Computed values

tolovkite (IrSbS) (P213), temperature: 300 | r²SCAN | lattice thermal conductivity in its best direction at 300 K by the Boltzmann equation in r2SCAN 22.65 W/(m K) | lattice thermal conductivity in its worst direction at 300 K by the Boltzmann equation in r2SCAN 22.65 W/(m K) | ratio of the best direction's lattice thermal conductivity to the worst's at 300 K by the Boltzmann equation in r2SCAN 1.00 | mean lattice thermal conductivity with one isotope of each element at 300 K by the Boltzmann equation in r2SCAN 22.98 W/(m K) | mean width of the phonons, as a share of their frequency, at 300 K by the Boltzmann equation in r2SCAN 0.2 % | share of the lattice thermal conductivity that is tunnelling between modes at 300 K by the Boltzmann equation in r2SCAN 0.0 %
rhombohedral Ba2HfO6Sb (R3m, rhombohedral) | r²SCAN | calculated band gap 2.6 eV
MgZnP (P-3m1) | r²SCAN | density 3.27 g/cm³ | energy above competing phases 194 meV/atom | cohesive energy 2.54 eV/atom
Na2PdCl6 (R-3) | r2SCAN+rVV10 | density 2.95 g/cm³ | energy above competing phases 21 meV/atom | cohesive energy 2.92 eV/atom
orthorhombic HgILiS (Pna2_1, orthorhombic) | r2SCAN+rVV10 | density 5.44 g/cm³ | energy above competing phases -8 meV/atom | cohesive energy 2.53 eV/atom
hexagonal Al3C4HfSc (P6_3mc, hexagonal) | r²SCAN | bulk modulus 189 GPa
orthorhombic Br2O (dibromine oxide) (Pna2_1, orthorhombic) | r2SCAN+D4 | net magnetic moment 0.0 μB per atom
Li2AlB4 (R-3m) | r²SCAN | density 1.92 g/cm³ | energy above competing phases 56 meV/atom | cohesive energy 4.69 eV/atom | states at Fermi level 0.17 per eV per atom
tetragonal ZrSiTe (zirconium silicon telluride) (P4/nmm, tetragonal) | r²SCAN | phonon-limited resistivity at 300 K along the best direction in r2SCAN 13.15 μΩ cm | ratio of the highest to the lowest resistivity by direction in r2SCAN 12.61 | phonon-limited resistivity at 77 K by Ziman's formula in r2SCAN 2.03 μΩ cm | rise of the phonon-limited resistivity with temperature at 300 K in r2SCAN 0.394 % per K | Drude lifetime of the electrons at 300 K in r2SCAN 21.1 fs | plasma energy in r2SCAN 3.50 eV
rhombohedral BaBr3Rb (R3c, rhombohedral) | r2SCAN+rVV10 | calculated band gap 5.0 eV
TlY2GaS4 (R-3m) | a calculation of effective masses (r2SCAN on HSE06's structure, without spin-orbit coupling) | hole mass in the lightest direction 0.23 mₑ | hole mass in the heaviest direction 0.54 mₑ | holes' distance to the next band at their edge 1.48 eV | electrons' least distance to the next band, among the states near their edge 0.05 eV | holes' least distance to the next band, among the states near their edge 1.30 eV
alpha-quartz SiO2 (P3221) | r²SCAN | static dielectric constant 4 [experimental value: static permittivity 4.68 (quartz, single crystal)]